Computed values

SevenNet-0 (machine-learned potential) gives the point defect Cu$_\text{Si}$[0] in CaCu$_{6}$Si$_{2}$ [No. 123] (36-atom host supercell, chemical potentials taken from the elemental phases) an E$_{form}$ of 0.51 eV.
HSE06 gives the point defect Rh$_\text{Pt}$[0] (4-fold site) in Ca$_{2}$RhPt$_{3}$Sn$_{4}$ [No. 115] (30-atom host supercell, chemical potentials taken from the elemental phases) (remark: doubtful: it includes the strain energy of another functional's geometry) an E$_{form}$ of -0.11 eV.